DFT results

| formula | space group | method | remark | result |
|---|---|---|---|---|
| Rb2BeGeCl6 | R3m | r2SCAN+rVV10 | - | chlorine 3p band centre (filled states only, valence band top at zero) -2.72 eV |
| Ba2Mg5Ag4 | Fmmm, #69 | r2SCAN | - | elastic constant C11 55.9 GPa; elastic constant C12 26.4 GPa; elastic constant C13 34.9 GPa; elastic constant C22 37.4 GPa; elastic constant C23 37.5 GPa; elastic constant C33 49.1 GPa |
| La2Pd3Sn2 | C2/m, #12 | r2SCAN | - | Pd–Sn nearest-neighbor distance 2.73 angstrom; nearest-neighbour spacing d(Pd–Pd) 2.85 angstrom; La–Pd nearest-neighbor distance 3.10 angstrom |
| SrNi6Zn6 | Immm, #71 | r2SCAN | - | hyperbolic bandwidth 0.00 eV; ⟨ε_2^inter⟩ (800–2500 nm) 45 |
| K4IrO4 | C2/m, #12 | HSE06 | - | computed VBM–CBM gap 2.40 eV |
| ZrRu6Al5 | Immm | r2SCAN | - | modulus of elasticity in shear 104 GPa; Young's modulus E 268 GPa; Poisson ratio 0.29; mass density 8.25 g/cm³; inverse volume compressibility 214 GPa; universal anisotropy index A^U 0.04 |
| ScPaVO6 | C2, #5 | r2SCAN | - | onset of opposite-spin states below the top of the valence band 1.62 eV; fully spin-polarised energy range at the bottom of the conduction band 0.58 eV |
| Ca2Cu2In | Cmmm, #65 | r2SCAN | - | ΔH_f -0.27 eV per atom |
| C16H16FN3O4 | P-1, #2 | r2SCAN | - | r2SCAN E_g w/o SOC 2.96 eV |
| Ca2Pt4Zn3 | Cmce, #64 | r2SCAN | - | Fermi-level DOS including spin-orbit effects 0.33 per eV per atom; E_coh with spin-orbit coupling 4.03 eV per atom |
| La2Mg4RuIr | Amm2, #38 | r2SCAN | - | real dielectric function ε_1(633 nm) -0.22; ε″(633 nm) 17 |
| Na4ThW4O16 | I41/a, #88 | r2SCAN | - | W–O nearest-neighbor distance 1.75 angstrom; Na–O nearest-neighbor distance 2.33 angstrom; Th–O nearest-neighbor distance 2.41 angstrom |
| RbLi3U4S12 | Im-3, #204 | r2SCAN | - | ΔH_f -1.53 eV per atom |
| Ag2AuSnTe4 | I-42m | r2SCAN+rVV10 | - | lightness (L*) 54; a* value 5; CIELAB yellow-blue coordinate b* -10; CIELAB chroma C* 11 |
| C20H14N6PdS4 | P-1, #2 | r2SCAN+rVV10 shifted to the HSE06 gap | - | static index of refraction (electronic only) 2.17; electronic part of the relative permittivity (ε_el) 4.69; n(589 nm) 2.61; Δn(λ → ∞) 0.600; birefringence at 589 nm 1.393; photon energy at which the direct absorption coefficient reaches 1 μm⁻¹ 1.20 eV |
| Nb2FeB2 | Immm, #71 | r2SCAN | - | average Bader volume of Nb 12.7 Å³; average Bader volume of Fe 11.5 Å³; average Bader volume of B 9.9 Å³ |
| MgIrF6 | P312 | r2SCAN shifted to the HSE06 gap | - | ordinary index n_o at 589 nm (E ⊥ c) 1.70; refractive index for 589 nm light polarised parallel to the c-axis 1.72 |
| LuRh3B | Pm-3m | r2SCAN | metallic, and in good metals electrons carry most of the heat | Pugh's ductility index (B/G) 2.03; speed of longitudinal sound waves 5.41 km/s; shear wave velocity 2.95 km/s; Debye-averaged speed of sound 3.29 km/s; θ_Debye 404 K; theoretical minimum κ_L 1.1 W/m·K |
| Zr4CoSi | P4/mcc, #124 | r2SCAN | - | g(E_F) 0.89 per eV per atom |
| VMoB2 | Amm2, #38 | r2SCAN | - | resistivity × MFP, worst axis 11.0 ×10⁻¹⁶ Ω m² |
| LaAgOS | Pcca, #54 | r2SCAN shifted to the HSE06 gap | - | n_a(589 nm) 2.59; index of refraction along b at a wavelength of 589 nm 2.62; refractive index for 589 nm light polarised parallel to the c-axis 2.58 |
| Sr2FePdO6 | R-3, #148 | HSE06 | - | computed spin-resolved band gap (one channel) 2.19 eV |
| NaScPuCl6 | P-31c, #163 | r2SCAN+U | - | Sc–Cl nearest-neighbor distance 2.52 angstrom; Pu–Cl nearest-neighbor distance 2.83 angstrom; Na–Cl nearest-neighbor distance 2.86 angstrom |
| Ba8Pt3Ag2 | C2/m | r2SCAN | - | g(E_F) 0.52 per eV per atom |